crystal	system	theory	remark	result
m-ZrO2 (111) slab in vacuum (P21/c, 2 cation layers)	H2O adsorbed on both faces, 4 per 49 Å² on each	HSE06 on r2SCAN+rVV10 geometries	not checked against measurements; sensitive to the arrangement of H; the k-mesh can miss a band edge	EA (bulk band edge, mean of both faces) 1.95 eV
vacuum-separated Hf0.5Zr0.5O2 (110) slab containing 6 cation planes and constructed from the tetragonal structure (space group P42/nmc)	cations ordered in alternating Hf and Zr planes, 3 H2O added to each face of the 26 Å² surface cell, Miller indices for a 3.6 × 3.6 × 5.2 Å cell	one-shot HSE06 on r2SCAN+rVV10 orbitals and geometries	not checked against measurements; some molecules are loosely bound and turn easily; sensitive to the arrangement of H; the k-mesh can miss a band edge	χ (from bulk CBM, face with higher E_vac) 1.04 eV; depth of the bulk conduction band minimum below vacuum on the lower-vacuum-level side 0.72 eV
freestanding polar orthorhombic (Pmn2_1) HfO2 (010) slab with 6 cation layers	indices defined for lattice constants 3.4, 5.1, 3.8 Å, nothing adsorbed	r2SCAN+rVV10	not checked against measurements; the k-mesh can miss a band edge	EA (bulk band edge, mean of both faces) 3.65 eV